DFT results

At the GFN1-xTB (tight binding) level, hexagonal-diamond germanium (P6_3/mmc) (under uniaxial strain of +2% in the [1-100] direction, other dimensions fixed) shows a calculated band gap of 0.0 eV.